Simulation summary

* zirconium titanium niobium oxide (ZrTiNbO6) (P21/c, monoclinic): r²SCAN (remark: the magnetic order is undecided) net magnetic moment μ 0.11 Bohr magnetons per atom
* vanadium rhenium silicide (VReSi4) (C2/m, monoclinic), (1 0 -1)-oriented surface: r²SCAN workfunction 5.01 eV